DFT results

| crystal | theory | forward barrier E_a,fwd, referenced to the adsorbed reactant [eV] |
|---|---|---|
| loss of a C atom from CH₂C* to the Mo(111) surface, leaving CH₂* + C* | RPBE//rev-vdW-DF2 | 0.97 |